Simulation summary

quartz (silicon dioxide) (No. 154), substitutional C on the O site complexed with substitutional Ga on the Si site, charge -1, spin 1, about C1 symmetry, nucleus: O with 2 Si at 1.61 to 1.62 Å, 3.1 Å from the atom with the most spin; HSE06; net p spin on the atom (in its PAW sphere) 0.011 electrons